Calculated properties

* Si₃₂P₄O₇₄ model of phosphosilicate glass with one phosphorus atom per eight silicon atoms, reaction Si-O + H2S → Si-SH + H-O of one molecule with one Si-O bond, at one 1.61 Å bond picked as typical, with the attacked Si bonded to 4 O, and the leaving O to 2 Si at an angle of 158° to the bond, in the product: r2SCAN+rVV10 (remark: the glass is a bond-switching model) QTAIM charge of the attacked Si center 3.13 e, AIM charge on the departing oxygen atom -1.47 e, Bader charge of the sulfur from the molecule -0.71 e, transferred-H Bader charge 0.66 e
* amorphous La2Si2O7, reaction Si-O + HF → Si-F + H-O of one molecule with one Si-O bond, at one 1.63 Å bond picked for a low transition state, with the attacked Si bonded to 4 O, and the leaving O to 1 Si and 2 La at angles of 94° and 133° to the bond, in the product: r2SCAN+rVV10 (remark: a learned potential made the glass; other bonds change too; the molecule splits at another bond first; the attacked bond doesn't fully break) QTAIM charge of the attacked Si center 3.25 e, AIM charge on the departing oxygen atom -1.47 e, Bader charge of the fluorine from the molecule -0.86 e, transferred-H Bader charge 0.65 e
* HfSiO₄ in the amorphous state, reaction Si-O + HCl → Si-Cl + H-O of one molecule with one Si-O bond, at one 1.57 Å bond picked for a low transition state, with the attacked Si bonded to 4 O, and the leaving O to 1 Si and 1 Hf at an angle of 163° to the bond, before the molecule comes: r2SCAN+rVV10 (remark: a learned potential made the glass) QTAIM charge of the attacked Si center 3.24 e, AIM charge on the departing oxygen atom -1.49 e
* borosilicate glass with an atomic ratio B:Si = 4:15 (modeled as Si₃₀B₈O₇₂), reaction Si-O + HCl → Si-Cl + H-O of one molecule with one Si-O bond, at one 1.62 Å bond picked for a low transition state, with the attacked Si bonded to 4 O, and the leaving O to 1 B and 1 Si at an angle of 136° to the bond, before the molecule comes: r2SCAN+rVV10 (remark: the glass is a bond-switching model) QTAIM charge of the attacked Si center 3.26 e, AIM charge on the departing oxygen atom -1.63 e
* amorphous Si₄₀C₄₄H₆₀ (SiC:H, [H] = 42 at.%), reaction Si-C + HBr → Si-Br + H-C of one molecule with one Si-C bond, at one 1.88 Å bond picked as typical, with the attacked Si bonded to 3 C and 1 Si, and the leaving C to 2 H and 2 Si at angles of 101°, 113° and 116° to the bond, before the molecule comes: r2SCAN+rVV10 (remark: the glass is a bond-switching model) QTAIM charge of the attacked Si center 2.09 e, AIM charge on the departing carbon atom -1.44 e
* fluorinated silica glass (SiOF) at 7 at.% F (simulated as Si₃₆F₈O₆₈), reaction Si-F + H2S → Si-SH + HF of one molecule with one Si-F bond, at one 1.58 Å bond picked as typical, with the attacked Si bonded to F at 1.58, O at 1.61, O at 1.61 and O at 1.61 Å, and the leaving F to 1 Si, in the product: r2SCAN+rVV10 (remark: the glass is a bond-switching model) QTAIM charge of the attacked Si center 3.14 e, Bader charge of the sulfur from the molecule -0.66 e
* amorphous SiOₓ with x = 1.5 (modelled as Si44O66), reaction Si-O + NH3 → Si-NH2 + H-O of one molecule with one Si-O bond, at one 1.61 Å bond picked as typical, with the attacked Si bonded to 4 O, and the leaving O to 2 Si at an angle of 165° to the bond, at the transition state: r2SCAN+rVV10 (remark: the glass is a bond-switching model) QTAIM charge of the attacked Si center 3.23 e, AIM charge on the departing oxygen atom -1.54 e, Bader charge of the nitrogen from the molecule -1.52 e, transferred-H Bader charge 0.55 e
* organosilicate glass (SiCOH) with one methyl group to each Si (modelled as Si22C22O33H66), reaction Si-CH3 + CH3OH → Si-OCH3 + CH4 of one molecule with one Si-CH3 bond, at one 1.84 Å bond picked for a low transition state, with the attacked Si bonded to 3 O and 1 C, and the leaving C to 3 H and 1 Si at angles of 111°, 111° and 112° to the bond, with the molecule beside it, before it reacts: r2SCAN+rVV10 (remark: the glass is a bond-switching model) QTAIM charge of the attacked Si center 3.14 e, AIM charge on the departing carbon atom -0.76 e, Bader charge of the oxygen from the molecule -1.19 e, transferred-H Bader charge 0.62 e
* amorphous SiOₓ with x = 1.75 (modelled as Si40O70), reaction Si-Si + HBr → Si-Br + H-Si of one molecule with one Si-Si bond, at one 2.35 Å bond picked as typical, with the attacked Si bonded to 3 O and 1 Si, and the leaving Si to 3 O and 1 Si at angles of 106°, 109° and 117° to the bond, before the molecule comes: r2SCAN+rVV10 (remark: the glass is a bond-switching model) QTAIM charge of the attacked Si center 2.56 e, AIM charge on the departing silicon atom 2.49 e
* ZrSiO₄ in the amorphous state, reaction Si-O + NH3 → Si-NH2 + H-O of one molecule with one Si-O bond, at one 1.64 Å bond picked for a low transition state, with the attacked Si bonded to 4 O, and the leaving O to 1 Si and 2 Zr at angles of 100° and 137° to the bond, before the molecule comes: r2SCAN+rVV10 (remark: a learned potential made the glass) QTAIM charge of the attacked Si center 3.23 e, AIM charge on the departing oxygen atom -1.49 e
* amorphous Si4O5N2, reaction Si-O + HBr → Si-Br + H-O of one molecule with one Si-O bond, at one 1.64 Å bond picked for a low transition state and for a low product, with the attacked Si bonded to 3 O and 1 N, and the leaving O to 2 Si at an angle of 94° to the bond, in the product: r2SCAN+rVV10 (remark: a learned potential made the glass) QTAIM charge of the attacked Si center 3.07 e, AIM charge on the departing oxygen atom -1.50 e, Bader charge of the bromine from the molecule -0.67 e, transferred-H Bader charge 0.68 e